First-principles data

AlCpCl adsorbed on Al-terminated NiAl(100); rev-vdW-DF2 (remark: an adsorbate's ring lies on the surface, and has nearly left its metal); minimum Al-Al bond length between adsorbate and surface 2.54 angstrom; closest C(ads)–Al(surf) contact 2.03 angstrom; closest Cl(ads)–Al(surf) contact 2.37 angstrom; maximum C-C bond length within the adsorbate 1.57 angstrom; length of the Al–C bond in the adsorbed state 1.97 angstrom; length of the Al–Cl bond in the adsorbed state 2.34 angstrom